At the r²SCAN molecular dynamics level, one impact of a neutral 25 eV O atom on β-Si₃N₄(0001), bare and reconstructed (incident along the normal, aimed at a point 0.1 Å from the highest Si atom, on a line that passes 0.10 Å from Si 0.6 Å below the top and 1.66 Å from N at the top, slab at 0 K) (remark: one trajectory, not a mean) shows a largest depth attained by O along the inward normal from the uppermost host atom (negative above it) of -0.39 Å, a smallest projectile–N internuclear distance during the collision of 1.74 Å, a smallest projectile–Si internuclear distance during the collision of 1.07 Å, a max. recoil KE of any Si slab atom of 17.94 eV and a max. recoil KE of any N slab atom of 5.97 eV.